| Compound | Symmetry | Case | Functional | Remark | Result |
|---|---|---|---|---|---|
| orthorhombic Fe4Co4PtNi(010) | No. 38 | thickness t = 7.2 Å | DFT-HSE06 | - | density of states within about 0.2 eV of the Fermi level 0.226 states/eV per atom; spin polarisation near the Fermi level -9.28 %; largest spin moment on one atom 3.421 μB |
| L21 CrCo2Ge(110) | - | thickness t = 4.0 Å | DFT-r2SCAN | doubtful: it includes the strain energy of another functional's geometry | surface energy 2.2 J/m2 |
| orthorhombic MgCd2Hg2S5 | No. 44 | neutral cadmium monovacancy (V_Cd) (site 2 of 2), supercell of 30 atoms | DFT-HSE06 | doubtful: the moment doesn't fit the electron count, so bands are partly filled on this k-mesh | calculated widest gap near the Fermi level 1.444 eV; calculated gap between filled and empty levels 0.000 eV; net spin moment of the cell 1 μB; largest spin moment on one atom 0.285 μB |
| orthorhombic Ti2CrCN2 | No. 71 | neutral nitrogen interstitial (N_i), 30-site supercell, all Δμ = 0 relative to the elemental phases | DFT-HSE06 | doubtful: it includes the strain energy of another functional's geometry | formation energy 4.0 eV |
| KScRu2O6 | Imm2 | - | PBEsol+DMFT | - | largest lasting moment of a d shell in the paramagnet 1.204 μB; largest instantaneous moment of a d shell 1.877 μB |
| tetragonal Mg3MnO4(100) | No. 139 | thickness t = 4.3 Å | BEEF-vdW | not the ground state; doubtful: it includes the strain energy of another functional's geometry | surface energy 0.8 J/m2 |
| ZnCd4SeSTe3 | Cm | - | DFT-HSE06 | - | mean distance from Se to its 4 nearest neighbours 2.633 Å; mean distance from S to its 4 nearest neighbours 2.541 Å |
| Hf5Fe2Au | I4/mcm | Nb substituting for Hf (14-fold site), 1 in 20 | PET-OMat-S (machine-learned potential) | - | substitution energy 0.7 eV |
| orthorhombic NbIr | No. 51 | substitutional magnesium impurity at the niobium site (Mg_Nb) (site 2 of 2), 1/12 substitution | DFT-PBEsol | - | substitution energy 0.9 eV |
| tetragonal AlBN2(100) | No. 115 | thickness t = 4.2 Å | DFT-HSE06 | - | electron affinity 3.7 eV |
| trigonal Mg2Ga2S5 | No. 164 | - | HSE06+D3 | - | electron effective mass 0.24 m_e |
| tetragonal MoCoPt14 | No. 123 | neutral cobalt on the platinum site (Co_Pt) (site 1 of 5), supercell of 32 atoms | DFT-r2SCAN | - | density of states within about 0.4 eV of the Fermi level 0.958 states/eV per atom; spin polarisation near the Fermi level -4.90 %; net spin moment of the cell 10.65 μB; largest spin moment on one atom 2.375 μB |
| rhombohedral Ta2NbP3 | No. 155 | - | TM | - | density of states within about 0.2 eV of the Fermi level 0.156 states/eV per atom |
| Zn2CdS3 | Cmc21 | - | SevenNet-0 (machine-learned potential) | - | formation energy -0.7 eV/atom |
| hexagonal LaAg2Al3 | No. 191 | neutral aluminum interstitial (Al_i), 36-site supercell, all Δμ = 0 relative to the elemental phases | BLYP | doubtful: it includes the strain energy of another functional's geometry | formation energy 2.2 eV |
| monoclinic CdSiPAs(010) | No. 9 | thickness t = 8.1 Å | PET-OMat-S (machine-learned potential) | - | surface energy 0.6 J/m2 |
| AuCu I | - | substitutional silver impurity at the gold site (Ag_Au), 12.5% Ag doping | LDA (VWN) | - | density of states within about 0.4 eV of the Fermi level 0.292 states/eV per atom |
| trigonal Hf3S4Te2 | No. 156 | neutral hafnium monovacancy (V_Hf) (site 1 of 3), supercell of 36 atoms | r2SCAN+D3(BJ) | doubtful: the cell, or its vacuum, may be too small for this result | mean outward shift of the defect site's first shell of neighbours -0.042 Å; largest shift of a host atom 0.391 Å |
| TaWN | P31m | (10-10) surface, 9.0 Å film | DFT-HSE06 | - | calculated band gap 0.0 eV |
| cubic Nb3In | No. 223 | substitutional nickel impurity at the indium site (Ni_In), 1/8 substitution | r2SCAN+rVV10 | - | density of states within about 0.4 eV of the Fermi level 1.200 states/eV per atom |
| Nb4O5 | P42/nmc | La substituting for Nb, 1 in 16 | DFT-HSE06 | - | substitution energy 0.5 eV |
| orthorhombic ScZnCrO4 | No. 74 | neutral scandium on the zinc site (Sc_Zn), 28-site supercell, all Δμ = 0 relative to the elemental phases | DFT-r2SCAN | - | formation energy -2.8 eV |
| Ag2SO3 | P21/c | Bi substituting for S, 1 in 8 | DFT-r2SCAN | - | net spin moment of the cell 1 μB; largest spin moment on one atom 0.151 μB |
| monoclinic Sr3Cu2In4(110) | No. 12 | thickness t = 17.2 Å | vdW-DF3-opt2 | - | calculated band gap 0.0 eV |